Calculated properties

ωB97X gives Li2ZnSnS2Se2 in C2, No. 5 a calculated band gap of 6.96 eV.
r2SCAN+D3(BJ) gives alpha-Bi2SeO5 a calculated band gap of 3.39 eV.
DD-r2SCANH gives NaLi3Te2 in P-4m2, No. 115 a calculated band gap of 4.04 eV.
HSE gives ScInNb2O8 in P2, No. 3 a calculated band gap of 4.86 eV.
r2SCANh gives LiAlTe2O8 in C2/m, No. 12 a calculated band gap of 2.99 eV.
r²SCAN predicts that TaTi3CN3 in P3m1, No. 156 (on the lattice of TaW3CN3) has a calculated band gap of 0.00 eV.
HLE17 predicts that K2ScSbTe4 in P2/m, No. 10 has a calculated band gap of 1.46 eV.
r²SCAN gives strontium cyanamide (SrCN2) in C2/m, No. 12 a calculated band gap of 3.55 eV.